DFT results

formula & space group & case & functional & mean outward displacement of first-shell atoms from the defect site [Å] & largest displacement magnitude among host-lattice atoms [Å] \\
\hline
rhombohedral Mg$_3$Ag$_4$Al & R$\bar{3}$m & neutral magnesium antisite on the silver site (8-fold site), 32-atom supercell & r²SCAN & 0.083 & 0.091 \\
tetragonal La$_2$Ir$_4$GeAs$_3$ & P$\bar{4}$m2 & neutral lanthanum vacancy defect, 30-atom supercell & r²SCAN & -0.016 & 0.075 \\
W2N & P63/mmc & neutral N vacancy, 24-atom cell & r²SCAN & -0.013 & 0.025 \\
Ti$_3$AlCN MAX phase & P$\bar{3}$m1 & neutral nitrogen vacancy defect, 48-atom supercell & r²SCAN & 0.058 & 0.062 \\